Calculated properties

The neutral point defect V(Zr) (site 1 of 2) in Zr3Ni4Bi2Sb2 (Fmm2, #42) (33-atom cell, chemical potentials of the pure elements) was studied in hybrid DFT (HSE06) (remark: doubtful: it includes the strain energy of another functional's geometry), where its formation energy E_f equals 4.6 eV.